First-principles data

crystal & space group & system & functional & remark & result \\
\hline
monoclinic TiCl4 & C2/c, monoclinic & - & r2SCAN+D3(BJ) & doubtful & effective mass of electrons 5.26 m_e \\
orthorhombic HfSnO4 & Cmmm, orthorhombic & (100) slab, 13.5-Å-thick slab & r²SCAN & - & average nearest-neighbor distance ⟨dNN⟩ 2.021 Å; film thickness measured between the outermost atomic centers 12.91 Å; shortest interatomic contact 1.954 Å \\
Zr & - & (10-11) film, thickness ≈ 10 Å, Hf substituted for the outermost Zr & GGA-PBE & - & average nearest-neighbor distance ⟨dNN⟩ 3.059 Å; separation of the outermost nuclei along the surface normal 7.503 Å; nearest-neighbor distance between a substituted site and the rest of the film 3.048 Å \\
TeO2 & P43212 & (001) surface, 9.3 Å film & r²SCAN & - & ionisation energy 5.40 eV \\